Computed values

| Compound | Theory | Formation energy [eV per atom] |
|---|---|---|
| spinel cobalt rhodium oxide | r2SCAN+U | -1.11 |